Calculated properties

Sc6SeO12 [R-3, No. 148]; r2SCAN; mean on site force constant (Sc) 251 N/m; mean on site force constant (Se) 613 N/m; mean on site force constant (O) 221 N/m
L21 AlHfCo2; r2SCAN; mean on site force constant (Co) 152 N/m; mean on site force constant (Hf) 247 N/m; mean on site force constant (Al) 143 N/m
VKOF4 [P2_1/c, No. 14]; r2SCAN; mean on site force constant (K) 31 N/m; mean on site force constant (V) 752 N/m; mean on site force constant (O) 317 N/m; mean on site force constant (F) 145 N/m
CsCoCl3 [P63/mmc]; r²SCAN+U+rVV10; mean on site force constant (Cs) 27 N/m; mean on site force constant (Co) 103 N/m; mean on site force constant (Cl) 64 N/m
Na3MoCl6 [P-31c]; r²SCAN+U+rVV10; mean on site force constant (Na) 37 N/m; mean on site force constant (Mo) 251 N/m; mean on site force constant (Cl) 72 N/m
RhCr2Ag2S6 [C2/m, No. 12]; r2SCAN; mean on site force constant (Ag) 81 N/m; mean on site force constant (Cr) 165 N/m; mean on site force constant (Rh) 257 N/m; mean on site force constant (S) 159 N/m
Cd2TeS [R3m, No. 160]; r²SCAN+rVV10; mean on site force constant (Cd) 85 N/m; mean on site force constant (Te) 120 N/m; mean on site force constant (S) 103 N/m
CsCl-type AlIr; r2SCAN; mean on site force constant (Ir) 242 N/m; mean on site force constant (Al) 172 N/m
Sr2Bi2Te5 [P-3m1]; r²SCAN+rVV10; mean on site force constant (Sr) 69 N/m; mean on site force constant (Bi) 69 N/m; mean on site force constant (Te) 67 N/m
RhOF [Pmmn]; r²SCAN+rVV10; mean on site force constant (Rh) 496 N/m; mean on site force constant (O) 277 N/m; mean on site force constant (F) 154 N/m
two-layer pseudowollastonite (calcium metasilicate) [C2/c, No. 15]; r2SCAN; mean on site force constant (Ca) 115 N/m; mean on site force constant (Si) 773 N/m; mean on site force constant (O) 317 N/m
Cr5RbS8 [C2/m, No. 12]; r2SCAN; mean on site force constant (Rb) 25 N/m; mean on site force constant (Cr) 185 N/m; mean on site force constant (S) 144 N/m
heazlewoodite (nickel subsulfide); r2SCAN; mean on site force constant (Ni) 157 N/m; mean on site force constant (S) 178 N/m
CrAlZnO4 [Imma, No. 74]; r²SCAN+U; mean on site force constant (Zn) 181 N/m; mean on site force constant (Al) 310 N/m; mean on site force constant (Cr) 415 N/m; mean on site force constant (O) 264 N/m
Sr3AsP [P2_1/c, No. 14]; r²SCAN+rVV10; mean on site force constant (Sr) 69 N/m; mean on site force constant (As) 72 N/m; mean on site force constant (P) 81 N/m
CdMg2S3 [Fdd2, No. 43]; r2SCAN; mean on site force constant (Mg) 112 N/m; mean on site force constant (Cd) 97 N/m; mean on site force constant (S) 127 N/m
BaCo2V2O8 (barium cobalt vanadate) [I4_1/acd, No. 142]; r²SCAN+U; mean on site force constant (Ba) 95 N/m; mean on site force constant (Co) 159 N/m; mean on site force constant (V) 768 N/m; mean on site force constant (O) 226 N/m
C16H10ClN3O2Zn [P2_1/m, No. 11]; r²SCAN+rVV10; mean on site force constant (Zn) 134 N/m; mean on site force constant (C) 803 N/m; mean on site force constant (O) 414 N/m; mean on site force constant (N) 625 N/m; mean on site force constant (H) 233 N/m; mean on site force constant (Cl) 65 N/m
La2(SeO4)3 [R-3c]; r2SCAN; mean on site force constant (La) 197 N/m; mean on site force constant (Se) 976 N/m; mean on site force constant (O) 260 N/m
SnBiO2F [P2_1/m, No. 11]; r2SCAN; mean on site force constant (Bi) 183 N/m; mean on site force constant (Sn) 171 N/m; mean on site force constant (O) 153 N/m; mean on site force constant (F) 67 N/m
tetragonal barium yttrium tantalate; r2SCAN; mean on site force constant (Ba) 90 N/m; mean on site force constant (Y) 259 N/m; mean on site force constant (Ta) 463 N/m; mean on site force constant (O) 167 N/m
Al2CaAs2O7 [R32, No. 155]; r2SCAN; mean on site force constant (Ca) 92 N/m; mean on site force constant (Al) 468 N/m; mean on site force constant (As) 417 N/m; mean on site force constant (O) 264 N/m
GeVO4 [I4_1md, No. 109]; r²SCAN+U; mean on site force constant (Ge) 386 N/m; mean on site force constant (V) 358 N/m; mean on site force constant (O) 262 N/m
Cr4InAgS8 [F-43m, No. 216]; r2SCAN; mean on site force constant (Ag) 68 N/m; mean on site force constant (In) 156 N/m; mean on site force constant (Cr) 191 N/m; mean on site force constant (S) 152 N/m
ZrBa6S8 [Fm-3m, No. 225]; r²SCAN+rVV10; mean on site force constant (Ba) 76 N/m; mean on site force constant (Zr) 140 N/m; mean on site force constant (S) 78 N/m
InPd [Pm-3m, No. 221]; r2SCAN; mean on site force constant (Pd) 56 N/m; mean on site force constant (In) 106 N/m
melilite-type ZnSr2Ge2O7; r2SCAN; mean on site force constant (Sr) 100 N/m; mean on site force constant (Zn) 200 N/m; mean on site force constant (Ge) 601 N/m; mean on site force constant (O) 238 N/m
Mn2ThGe2 [I4/mmm, No. 139]; r2SCAN; mean on site force constant (Th) 122 N/m; mean on site force constant (Mn) 121 N/m; mean on site force constant (Ge) 143 N/m
CsBe4(BO3)3 [Pnma]; r2SCAN; mean on site force constant (Cs) 41 N/m; mean on site force constant (Be) 274 N/m; mean on site force constant (B) 663 N/m; mean on site force constant (O) 399 N/m
Ag6CrSiO8 [I41/amd]; r2SCAN; mean on site force constant (Ag) 85 N/m; mean on site force constant (Cr) 910 N/m; mean on site force constant (Si) 622 N/m; mean on site force constant (O) 244 N/m
Sr2SnO4 (strontium orthostannate) [P4_2/ncm, No. 138]; r2SCAN; mean on site force constant (Sr) 114 N/m; mean on site force constant (Sn) 460 N/m; mean on site force constant (O) 166 N/m
gammas-lithium iron silicate; r²SCAN+U; mean on site force constant (Li) 82 N/m; mean on site force constant (Fe) 180 N/m; mean on site force constant (Si) 723 N/m; mean on site force constant (O) 283 N/m